formula	symmetry	functional	remark	ΔE$_f$ [eV/atom]
tin zinc sulfide Sn$_3$ZnS$_4$	R-3m, rhombohedral	TM	doubtful: it includes the strain energy of another functional's geometry	-0.5